According to r²SCAN, an O atom (bonded to 1 Ga and 3 Zn; 3.34 Å from the defect) at an O vacancy (charge +2; the missing O was bonded to 2 In and 1 Zn; nearest metals In at 1.7 Å, In at 2.4 Å, Zn at 2.8 Å, Ga at 3.1 Å and Zn at 3.5 Å) in a-In–Ga–Zn–O with cation ratio In:Ga:Zn = 2:1:2 (remark: not checked against measurements; a learned potential made the glass; without the cell's charged background, about 0.2 eV higher per unit of positive charge; with the core hole its sign may differ) has an O 1s XPS binding energy shift (initial-state approximation) referenced to the mean of all O sites in the defect-free film of 0.61 eV and an initial-state chemical shift of the O 1s XPS binding energy from the same atom's defect-free value of 0.55 eV.

According to GGA-PBEsol, interfacial F at coincident Cu(001)/TiN(001) (solute coverage 1 atom per 0.83 nm², 13:9 coincidence cell, 33.7° rotation, TiN strained 1.5% and 1.5%) (remark: the same calculation in r2SCAN missed its lab check; an idealized interface, with no sites tried inside the TiN) has an effect of solute on work of separation, per solute atom, Rice-Wang (positive = cohesion-enhancing, negative = embrittling), TiN-side fracture surface carrying the solute of -1.75 eV.

According to r²SCAN, an O–C defect pair (Oᵢ–Cᵢ) in 4H-SiC (4H polytype, charge -1, Cs symmetry, further mode above the host's phonon bands: the 2nd highest of 2, largest on a C with 4 Si as neighbours) has a harmonic wavenumber of 994 cm^-1.

At the r2SCAN+rVV10 level, a vacuum-separated ZrO₂ (001) slab containing 6 cation layers and constructed from the monoclinic structure (space group P21/c) (2×1 cell, bare, doped with 2 N for O and 1 O vacancy per 54 Å² cell, dopants in the middle layers) (remark: not checked against measurements; the doped film is only metastable) shows a dopant solution energy referenced to NH₃ (taken up) and H₂O (released) of 3.249 eV per N and an abs. change in face-to-face E_vac offset (doped vs. undoped) of 0.15 eV.

According to r2SCAN ΔSCF on r2SCAN+rVV10 geometries, an N atom (in C2H6N; bonded to 2 C, and to 2 Ga of the surface) of the adsorbed product of the step Hf(NMe2)4 → Hf(NMe2)3* + NMe2* on bare β-Ga2O3(010) (coverage 0.73 per nm²) (remark: not checked against measurements; the surface is metastable, as it has a lower form; the product may have lower forms) has a N 1s binding energy shift relative to N bonded to 2 C and one Hf in gas-phase TDMAH of 1.89 eV, an initial-state term of ΔEB(N 1s), referenced to N coordinated to 2 C and Hf in the free Hf(NMe₂)₄ molecule of 3.06 eV and a screening component of ΔEB(N 1s) vs. N bound to 2 C and Hf in TDMAH vapor of -1.17 eV.

According to r²SCAN, Si-substituted AlN (P63mc, Al-site dopant fraction 2.78%, dopant concentration 1.3×10²¹ cm⁻³) (neutral dopants in periodic images, cell of undoped host at r2SCAN, Cs, no SOC) (remark: not checked against measurements; another form is close in energy, and other methods may prefer it) has a calculated mean energy of the majority-spin in-gap impurity band above the valence band maximum of 4.24 eV, a calculated low-energy edge of the spin-majority impurity band (IB) in the forbidden gap, measured from the VB top of 4.05 eV, a calculated in-gap impurity band (IB) upper edge for majority spin (VBM = 0) of 4.33 eV, an occupancy of the majority-spin in-gap impurity band of 100 %, a Si-projected weight of the in-gap impurity band (majority spin) of 20 % and a proportion of the impurity-induced majority-spin gap states on the silicon atom's nearest neighbours of 30 %.

At the r2SCAN+rVV10 level, the etch step (*O)2SiF2 + HF(g) + NH3(g) → (*O)SiF3 + *OH + NH3(g) (HF breaking the Si-O back bond, with NH3 as the proton's relay) on a-SiO₂ surface, OH coverage 4.1 nm⁻² (initial bond lengths at one Si site: Si–F 1.58 and 1.58 Å, Si–O 1.59 and 1.61 Å, cell area 1.45 nm²) (remark: not checked against measurements; one patch of a glass that a learned potential made; one site of one small amorphous model; the reference surface relaxed to a lower form; the surface is metastable, as it has a lower form) shows an overall reaction energy, separated reactants to separated products of -0.32 eV and an E_rxn at the best site found, isolated reactants to isolated products of -0.53 eV.

According to r²SCAN, Ni migration by the vacancy mechanism in NbSi2 (P6222) (on Nb's site, paired with a vacancy of Nb) has a QTAIM (Bader) net atomic charge of Ni at the saddle point of -0.20 e, a magnetic moment of Ni at the transition state of 0 Bohr magnetons, a transition-state relaxation volume of -2.3 Å^3, a minimum Ni-Si distance at the transition state of 2.43 Å and a minimum Ni-Nb distance at the transition state of 2.91 Å.

According to HSE06 ΔSCF on r2SCAN+rVV10 geometries, an N atom (bonded to 2 C and Zr, and to Mg of the surface; N-C 1.46 Å, N-Zr 2.09 Å, N-surface Mg 2.45 Å) of intact adsorbed Zr(NMe2)4 on bare MgO(100) (coverage 0.71 per nm²) (remark: not checked against measurements) has a N 1s binding energy shift with respect to N bound to 2 C and one Zr in gas-phase TDMAZr of -0.14 eV.

According to HSE, N on O's site next to Sr on Hf's site in HfZrO4 (Pc) (polar orthorhombic phase, Hf and Zr in alternate (001) planes, charge +2, spin 1/2, on the O site with 2 Hf and 1 Zr at a mean 2.11 Å, about C1 symmetry, nucleus: Zr with 7 O at 2.05 to 2.44 Å, 3.3 Å from the atom with the most spin) (remark: the isotropic part lacks core polarization) has an axial hyperfine parameter b of ⁹¹Zr (defined by A∥ = a + 2b) of -2.06 MHz.

At the ωB97M-V/SMD//B3LYP-D4 level, TS1 (aqueous Si–Ge cleavage by HF₂⁻, SiF₃-Ge(SiH₃)₃ cluster model of SiGe) (3 further explicit waters, etchant at 1 mol/L, associative path; at this point: Si-F forms) (remark: the vibrations don't confirm a saddle) shows a bond order (Wiberg) of the Si–Ge linkage to the departing fragment of 0.92, an IAO atomic charge at the Si centre of 1.70 e, an IAO charge q(Ge) of the leaving atom of -0.35 e and a Wiberg index of the developing Si···F bond of 0.15.

At the HSE level, interstitial O near the interfaces of the ZrO₂/SiO₂ stack on Si(001) (0.2 Å into the amorphous SiO2 from interface 3, the second interface of SiO2 with ZrO2, bonded to 1 O + 2 Zr at charge 0, bonded to 2 Zr at charge -2) (remark: one site in one model; one charge is only metastable; the defect moves or rebonds away from this site; not converged with the cell's size; its depth differs with its charge; this method missed its lab check) shows a (0/-2) charge transition level above the Si VBM of -0.80 eV, a (0/-2) charge transition level below the CBM of Si of 1.93 eV, a Fermi level above the amorphous ZrO₂ VBM at which charge states 0 and -2 have equal formation energy of 2.49 eV, a CTL (0/-2) depth below the a-ZrO₂ CBM of 2.57 eV, a Fermi level above the amorphous SiO₂ VBM at which charge states 0 and -2 have equal formation energy of 3.04 eV and a CTL (0/-2) depth below the a-SiO₂ CBM of 4.43 eV.

According to r²SCAN, P migration by the interstitial mechanism in TaSi2 (P6222) (on the way P takes a site of Si and pushes that atom out, at the highest saddle for diffusion in three dimensions, P next to 4 Si and 3 Ta, host Si displaced off the lattice sites) has an energy ħω of the lower of the two P modes transverse to the diffusion path (frozen lattice) of 45 meV and an upper local-mode energy ħω_⊥ of phosphorus transverse to the path (frozen host) of 48 meV.

At the LAK on r2SCAN geometries level, BAs (F-43m) with Si on 6.25% of the As sites (2.3×10²¹ cm⁻³) (periodic array of neutral dopants, at the undoped r2SCAN lattice, no spin-orbit coupling) (remark: the same calculation in HSE06 missed its lab check) shows a calculated shift in band-gap energy when the undoped host is given as many holes, balanced by a uniform negative background charge of 0.036 eV, an optical effective mass of the undoped host with the same number of holes in a jellium background of 0.389 m₀ and an unscreened plasma frequency ħω_p (undoped host, same hole density, compensating jellium) of 2.84 eV.

At the r²SCAN level, Fe substituting for Pt at the (111) coherent twin boundary in Pt (Fm3̄m) shows an iron Bader net charge at the nearest site to the fault plane of 1.06 e, a nearest-neighbor distance of Fe on the site nearest the fault plane of 2.744 Å, a net atomic charge of Fe from Bader analysis, far from the fault of 1.06 e, a dNN(Fe) far from the fault of 2.732 Å and a ΔV_rel at a site remote from the fault plane of -2.2 Å^3.

According to r²SCAN, iron on the indium sublattice at the P-core 30° Shockley partial dislocation in InP (F4̄3m) (Burgers vector 1/6⟨112⟩, line along ⟨110⟩, glide plane (111), core structure: glide set, with its core atoms paired along the line, one defect per 16.7 Å of line) (remark: not checked against measurements) has a 0/-1 charge-state transition energy in the bulk crystal, away from the dislocation, referenced to the bulk valence band edge of 0.71 eV.

According to HSE06 on r2SCAN geometries, a Ga atom (neighbours O at 1.84, 1.92, 1.96 and 2.21 Å; H at 1.58 Å; nearest metal Ga at 3.14 Å; 1.58 Å from the defect) at an O vacancy holding two H (charge 0; as two H on metals; the missing O was bonded to 2 In and 1 Ga; nearest metals Ga at 1.9 Å, Ga at 2.7 Å, In at 2.9 Å, Ga at 3.2 Å and In at 3.3 Å) in amorphous In-Ga mixed oxide with a molar In-to-Ga ratio of 1:2 (remark: such values missed their lab check; a learned potential made the glass) has a gallium-71 quadrupolar coupling C_Q of -26.1 MHz and an EFG asymmetry parameter η of 0.35.

According to RPBE-D3(0) on r2SCAN+rVV10 geometries, one Si atom on free-standing monolayer 1H-WS₂ with two S vacancies, one in each face and as close as they can be (remark: r2SCAN+rVV10 missed the one such barrier measured; bonds of the sheet break open; partly strain, at r2SCAN+rVV10's lattice constant) has a ΔE‡ for passage through the sheet (from the landing site) of 2.92 eV, an energy of the penetration transition state with respect to the isolated atom of -0.61 eV and an ETS for crossing the sheet vs an adatom on the pristine sheet of 0.80 eV.

At the B3LYP-D4/C-PCM level, the aqueous oxidation of the Ge-H bond of GeH2(GeH3)-H (a cluster model of germanium) by H2O2 with HCl (3 further explicit waters, etchant at 1 mol/L, its parts already together, one-step oxidation) (remark: this method missed its lab check; B3LYP-D4 and ωB97M-V disagree, so the saddle may be misplaced; ωB97M-V's barriers for Ge and SiGe are far above those from measured etch rates) shows a ΔG(lower → upper point) at T = 25 °C using the barrier-determining pair from ωB97M-V of 98.2 kJ mol⁻¹.

According to HSE, a Si–Mg defect pair (Si_{Al}–Mg_{Al}) in sapphire (Al₂O₃) (charge +1, spin 1/2, about C1 symmetry, nucleus: Al with 6 O at 1.83 to 1.98 Å, 1.87 Å from the atom with the most spin) has an aluminum-27 nuclear quadrupole coupling eQV_zz/h of -2.31 MHz, an EFG asymmetry parameter η of 0.37, a net unpaired spin inside the atomic Voronoi polyhedron of -0.009 electrons, a net s-electron spin within the atom's projector augmented-wave sphere of -0.003 electrons, a p-orbital spin population in the atom's PAW sphere of -0.005 electrons and a d-orbital spin population in the atom's PAW sphere of -0.002 electrons.

At the rev-vdW-DF2//r2SCAN+rVV10 level, the reaction GaCl3(g) → GaCl2* + Cl* (dissociative adsorption; GaCl2 goes to the Ga atom and Cl to the N atom) at two top atoms that face each other across a trough (bare Ga and bare N) on adsorbate-free GaN(101̄0) (surface supercell of 1.32 nm²) (remark: not checked against measurements) shows an adsorption energy prior to reaction, negative for binding of -2.86 eV.

According to GGA-PBEsol, the band of the Si-Cl stretch of Cl bonded to Si (one mode per cell) at the reacting site before the step Cl* + H* → HCl(g) (at the two atoms of one dimer (Si-Cl and C-H)) on otherwise uncovered (001) face of silicon in its 2×1 reconstruction (simulation cell of 2.4 nm²) (remark: not checked against measurements; rough, from few k-points) has a total in-plane IR intensity per cell (both components added) of 4.7 km/mol.

At the rev-vdW-DF2 level, a single Sb atom adsorbed on the bare (001) surface of W₂N in the tetragonal β-Mo₂N structure (remark: not checked against measurements; the surface is metastable, as it has a lower form) shows an adsorption energy relative to the free atom (negative = bound) of -4.974 eV.

According to r²SCAN, F diffusion along the [11̄00] symmetric tilt boundary with a (112̄1) boundary plane in hcp Ru (remark: this method missed its lab check) has a substitutional fluorine energy relative to the most stable fluorine state there of 0.00 eV, an energy difference between the substitutional F–vacancy pair on Ru sites and the most stable state of F there of 0.93 eV and an interstitial F energy relative to the most stable F site there of 1.37 eV.

At the harmonic transition-state theory on optB88-vdW//rev-vdW-DF2 level, the reaction Rh(MeCp)(chd)* + H* → Rh(chd)* + MeCpH* on Rh(211) precovered with 11.2 H per nm² (1.78 nm² cell, MeCpH: 1-methylcyclopentadiene, chd: 1,3-cyclohexadiene) (remark: the same calculation in rev-vdW-DF2 missed its lab check on clean surfaces' barriers; an adsorbate's ring lies on the surface, and has nearly left its metal; the barrier may be too low, as DFT didn't follow the whole path; only an estimate, as no saddle converged; may be too fast, as any rise to the separated fragments isn't counted) shows a lg(kf/s⁻¹) at 200 °C, site-normalised, unit coverages of 2.1, a lg(kf/s⁻¹) at 300 °C, site-normalised, unit coverages of 4.1 and a lg(kf/s⁻¹) at 400 °C, site-normalised, unit coverages of 5.6.

According to optB88-vdW on rev-vdW-DF2 geometries, an ordered monolayer of the amine C12H27N (R-NH2 → RNH2*, R = dodecyl) on bare RuO2(110) (3.4 molecules per nm², 2 per cell) (remark: this kind of calculation missed its lab check; r2SCAN+rVV10's magnetism here may be an artefact; such changes were mostly too negative; noisy by about 0.05 eV; without spin, though the layer may be magnetic) has a coating-induced work function change of -1.90 eV.

According to r2SCAN on HSE06 geometries, a N–Li defect pair (N_{O}–Li_{Zn}) in wurtzite ZnO (charge -1, spin 1/2, about C3v symmetry, nucleus: O with 4 Zn at 1.95 to 1.99 Å, 3.28 Å from the atom with the most spin, mean of 6 alike) has a ¹⁷O CQ of 0.46 MHz and a net unpaired spin inside the atomic Voronoi polyhedron of -0.002 electrons.

According to transition-state theory on rev-vdW-DF2//r2SCAN+rVV10, the ligand transfer F* + HCOOH → HCOO* + HF, which hands HCOO to a top Hf atom (originally bonded to 6 F) on amorphous HfF4 (1.39 nm² cell) (remark: r2SCAN+rVV10 missed its lab check on barriers; a lower path may exist; one site of one small amorphous model) has a base-10 logarithm of the forward rate per unoccupied site in s⁻¹, from the gas at 1 Torr, 350 °C of -2.8, a log10 of the first-order rate constant in s⁻¹ for reaction of the adsorbed reactant at 150 °C of -7.3, a log10 of the first-order rate constant in s⁻¹ for reaction of the adsorbed reactant at 250 °C of -3.4 and a log10 of the first-order rate constant in s⁻¹ for reaction of the adsorbed reactant at 350 °C of -0.8.

At the rev-vdW-DF2 level, the reaction Ru(dmbd)(CO)3* → Ru(CH3C(CH2)C(CH2)CH2)(CO)3* + H* on Al-terminated RuAl(100) precovered with 14.9 Al per nm² (1.61 nm² cell, dmbd: 2,3-dimethylbutadiene) (remark: this method missed its lab check on clean surfaces' barriers; the surface itself rearranges; an adsorbed state may be short-lived; the barrier may be far too high, as the path may not begin at the reactant's lowest pose; the layer is metastable; DFT didn't follow the whole path) shows an activation energy (Ea) relative to the adsorbed reactant state of 1.45 eV.

At the DFT-LDA level, (Y, W) co-doped anatase TiO₂ (2 Y_Ti + 1 W_Ti in 16 f.u.) (space group P1, fully optimized lattice, most stable atomic arrangement found, axes referred to ideal anatase with a ≤ b) (remark: the same calculation in PBEsol on the r2SCAN+rVV10 structure missed its lab check) shows an a-axis high-frequency permittivity ε∞ of 6.32, a bb component of the electronic dielectric tensor of 6.10 and a high-frequency relative permittivity parallel to the c axis of 5.61.

At the transition-state theory with Eckart tunneling on PW6B95-D3(BJ)//ωB97X-D3(BJ) level, the gas-phase reaction Ru(cyclo[CHCHCHCHN])(EtCp) + Si(NH2)4 → Ru(cyclo[CHCHCHCHN])(NHSi(NH2)3) + EtCpH (second reactant: a molecular model of an amino group; surface modeled: silicon nitride; EtCpH: 1-ethylcyclopentadiene) (remark: not checked against measurements; another of the model's groups binds in the highest saddle, which may lie too low) shows a base-10 logarithm of the limiting high-pressure rate constant k∞ in cm³ molecule⁻¹ s⁻¹ at 100 °C of -43.5, a base-10 logarithm of the limiting high-pressure rate constant k∞ in cm³ molecule⁻¹ s⁻¹ at 200 °C of -37.7, a base-10 logarithm of the limiting high-pressure rate constant k∞ in cm³ molecule⁻¹ s⁻¹ at 300 °C of -33.9 and a base-10 logarithm of the limiting high-pressure rate constant k∞ in cm³ molecule⁻¹ s⁻¹ at 400 °C of -31.2.

At the ωB97M-V/SMD//B3LYP-D4 level, the aqueous-phase Si-O bond-breaking reaction between the H₂F₃⁻ anion and Si(OH)F₂-OH (microsolvated by 3 extra waters, 1 mol/L etchant, associative route) (remark: this method missed its lab check) shows an E_elec(RC) rel. to isolated reactants of -60.9 kJ mol⁻¹, a ΔEel(separated reactants → TS1, Si–F formation + H transfer) of -33.9 kJ mol⁻¹, a ΔE_elec of the first intermediate (adduct) vs. separated reactants of -85.2 kJ mol⁻¹, an electronic energy of TS2 (H transfer) relative to the separated reactants of -54.9 kJ mol⁻¹, an E_elec rel. to isolated reactants (2nd intermediate, adduct) of -74.3 kJ mol⁻¹ and an electronic energy of TS3 (Si-O bond cleavage) relative to the separated reactants of -48.0 kJ mol⁻¹.